reduced-density amorphous InGaZnO4 (ρ = 4.75 g cm⁻³), O atom (bonded to 2 In and 1 Zn at 1.92 to 2.06 Å), defect-free, quenched sample 1
functional: r²SCAN
remark: such values missed their lab check; a learned potential made the glass
C_Q (e²qQ/h) of ¹⁷O: 4.93 MHz
asymmetry parameter η of the electric field gradient tensor: 0.27